{"formula": "a free-standing (10-10) film of 6 cation layers cut from wurtzite (P63mc) ZnO", "case": "2×1 cell, bare, doped with 1 Ga for Zn and 1 N for O per 34 Å² cell, dopants in the second cation layer", "xc": "one-shot HSE06 on r2SCAN+rVV10 orbitals and geometries", "remark": "not checked against measurements", "solution energy (taking up β-Ga2O3 and NH3 and giving off wurtzite ZnO and H2O) [eV per Ga]": 1.219}